Calculated properties

Calculations on a (10-10) slab of hexagonal Hf3Co2Au3 (P-62m) (12.0 Å thin film) with DFT (PBEsol) yield a WF of 4.0 eV.
Calculations on W incorporated on the Zr sublattice (W(Zr)) in cubic HfZrAl4 (F-43m) (substitution level 1/4) with DFT (LDA) yield an electronic density of states near the Fermi level (within about 0.4 eV) of 0.428 states/eV per atom.